| crystal | system | theory | remark | classical hole capture barrier at charge +1 from the configuration coordinate diagram [eV] |
|---|---|---|---|---|
| baddeleyite-type hafnium(IV) oxide | lanthanum-on-hafnium substitution next to a carbon-on-oxygen substitution, on the O site with 3 Hf neighbours at a mean 2.08 Å, net spin 1 μB at charge +2 and 2 μB at charge +1, in a metastable form at charge +2 | DD-r2SCAN | it has rearranged away from the named sites; one charge is never the lowest (negative U); the host also self-traps holes; from an extrapolated curve; such barriers missed their lab check, and real ones can be far lower | 0.45 |